DFT results

Task: estimate the r2SCAN result for Ba2CuIn7 in No. 115.
Answer: magnitude of the Cu quadrupole coupling constant 9.28 MHz and Cu NQR frequency ν_NQR (highest line) 4.64 MHz